| crystal | case | theory | remark | specific resistance added to the clean boundary's [fΩ m²] | specific resistance [fΩ m²] | mean electron reflection probability [%] | Landauer conductance per area [×10¹⁵ S/m²] |
|---|---|---|---|---|---|---|---|
| Ni_Sc at the Σ3 (112)[1$\bar{1}$0] STGB in L1₂ Al$_3$Sc | solute concentration per unit boundary area: 1.22 nm⁻² | r2SCAN + Landauer transport | this method missed its lab check on pure metals' clean boundaries; may not be converged | 0.23 | 2.01 | 53.0 | 0.2639 |
| Cu at the (310)[001] Σ5 STGB of bcc W | on W sites, solute coverage 1.26 atoms/nm² | LAK + Landauer transport | the same calculation in r2SCAN missed its lab check on pure metals' clean boundaries; may not be converged | 0.25 | 1.54 | 54.0 | 0.3517 |